Calculations on CH2NH(ads) → CH2N(ads) + H(ads) on NiSi(111) with mixed Ni/Si termination with harmonic transition-state theory on optB88-vdW//rev-vdW-DF2 (remark: the same calculation in rev-vdW-DF2 missed its lab check on barriers) yield a log10(k_1/s⁻¹), forward step, T = 200 °C of -1.1, a log10(k_1/s⁻¹), forward step, T = 300 °C of 1.4, a log10(k_1/s⁻¹), forward step, T = 400 °C of 3.2, a log10 of the reverse reaction rate per site in s⁻¹ at unit coverages and 300 °C of -0.6 and a log10 of the reaction probability per gas-surface collision at 300 °C of 0.0.

With RPBE//rev-vdW-DF2, we obtain for the surface reaction CH3N(CH3)CH2CHN(CH3)CH3* → CH3N(CH3)CHCHN(CH3)CH3* + H* on the Ni-terminated δ-Ni2Si(100) surface (axes b < a < c) (remark: not checked against measurements) an energy change of the surface reaction, each species adsorbed on its own of 0.13 eV.

With PBE0-D3(BJ)//ωB97X-D3(BJ), we obtain for the formation of the CFClBr⁺/Br⁻ ion pair in electron collisions with free CFClBr2 molecules (remark: not checked against measurements) a thermochemical reaction threshold ΔE(0 K) of 7.29 eV.

With r²SCAN, we obtain for an O atom (bonded to 1 In and 3 Zn; 3.44 Å from the defect) at an O vacancy (charge +2; the missing O was bonded to 3 In and 1 Zn; nearest metals In at 2.0 Å, In at 2.2 Å, In at 2.6 Å, Zn at 2.8 Å and Zn at 2.9 Å) in non-crystalline In-Zn oxide of metal composition In:Zn = 1:3 (remark: such values missed their lab check; a learned potential made the glass; includes a lasting rearrangement of the glass) a ¹⁷O NMR quadrupolar coupling parameter C_Q of 3.66 MHz and an asymmetry η_Q of the quadrupole coupling tensor of 0.55.

Calculations on Ge (Fd-3m) with Sb on 0.781% of the Ge sites (3.4×10²⁰ cm⁻³) (periodic array of neutral dopants, at the undoped r2SCAN lattice, no spin-orbit coupling, conduction band edge taken at L) with r²SCAN (remark: not checked against measurements) yield a VBM energy of the doped crystal relative to the pristine VBM, after alignment at the host cores of -0.028 eV, an unfolded weight at the valence band edge E_v of 100 %, a Sb contribution to the valence band maximum of 1.0 %, a host-core-aligned shift of the conduction band minimum (CBM) with doping of -0.031 eV, an unfolded spectral weight of the conduction band minimum of 99 % and a Sb character at the bottom of the conduction band of 1.6 %.

Calculations on the reaction RuO(chd)* → Ru(chd)* + O* on Ru(10-11) (chd: 1,3-cyclohexadiene) with optB88-vdW//rev-vdW-DF2 (remark: this method puts whole depositions too far uphill) yield an energy change of the surface reaction, each species adsorbed on its own of -0.33 eV.

With HSE06 on r2SCAN geometries, we obtain for interstitial H (charge 0; as H on metal; nearest metals Zn at 1.8 Å, Ga at 2.0 Å, Zn at 2.7 Å, In at 3.1 Å and Ga at 3.1 Å) in amorphous phase of InGaZnO4 (270 K/ps quench) (remark: not checked against measurements; a learned potential made the glass; the structure isn't a minimum in HSE06; this form is never the stable one in HSE06) a standard deviation of the full EPR spectrum due to In, Ga and H hyperfine splittings of 20.6 mT, a root-mean-square width of the entire electron spin resonance spectrum arising from indium, gallium and hydrogen hyperfine interactions (neglecting the nucleus that broadens it most) of 7.7 mT and a spin-density participation ratio normalised to a cell of about 170 atoms of 0.028.

With PBEsol on r2SCAN geometries, we obtain for the intrinsic stacking fault on (111) in a random fcc Au0.5Pd0.5 alloy (without segregation) (remark: the same calculation in r2SCAN missed its lab check) a stacking fault energy (SFE) of 117 mJ/m².

With ωB97M(2) with measured sublimation enthalpies, we obtain for the reaction MoO2Cl2(g) + 3 SiH4(g) → Mo(s) + SiCl2(g) + 2 SiH3OH(g) + 2 H2(g) (remark: the same calculation in ωB97M-V missed its lab check) an enthalpy change of the reaction at 298 K of -1.62 eV.

Calculations on a 5-atom Ag cluster on TiN(111), with a full layer of NH in the places of the next N (unreacted with the surface) with r2SCAN+rVV10 (remark: this method missed its lab check; a larger cell may hold a lower, longer shape; an idealized termination) yield an energy of the heaped or upright form less the flat-lying form of 0.04 eV.

Calculations on the gas-phase activation of HCl by Ir(acac)(CO)2 to give the oxidative-addition product IrH(acac)Cl(CO)2 (acac: acetylacetonate) with transition-state theory with Eckart tunneling on ωB97M-V//ωB97X-D3(BJ) (remark: this method missed its lab check on rates; may be far slower at low pressure) yield a log10 of the per-collision reaction probability at 100 °C in the high-pressure limit of -15.0, a log10 of the per-collision reaction probability at 200 °C in the high-pressure limit of -12.7, a log10 of the per-collision reaction probability at 300 °C in the high-pressure limit of -11.1 and a log10 of the per-collision reaction probability at 400 °C in the high-pressure limit of -10.0.

Calculations on free-standing porous graphene (ten atoms of two edge-sharing hexagons removed, all 8 rim atoms singly H-terminated) with one CO molecule on it with rev-vdW-DF2 on r2SCAN+rVV10 geometries (remark: r2SCAN+rVV10 missed its lab check on the few such cases measured; partly strain, at r2SCAN+rVV10's lattice constant) yield a relative energy of the membrane-crossing TS (free gas + sheet = 0) of 0.173 eV and an energy difference between the permeation transition state and the physisorbed state of 0.30 eV.